First-principles data

Compound & Case & Functional & Remark & Piezoelectric constant e33 [C/m²] & Piezoelectric constant e31 [C/m²] & Piezoelectric constant e32 [C/m²] & Piezoelectric constant e15 [C/m²] & Piezoelectric constant e24 [C/m²] \\
\hline
Sn-doped polar orthorhombic Hf0.5Zr0.5O2 (Pca2₁) with Sn on 12.5% of cation sites & σ = 0, Hf14Zr14Sn4O64 SQS (one configuration), monodomain, direction 1 = longest axis, direction 3 = +P defined from the fluorite structure & r2SCAN+rVV10 & not checked against measurements & -2.23 & -2.97 & -2.05 & -0.42 & 0.46 \\